Computed values

With isotropic Eliashberg theory in r²SCAN, we obtain for Er2Ni2Sn [P4/mbm] a superconducting critical temperature Tc (isotropic Migdal–Eliashberg, r2SCAN) of 0.2 K.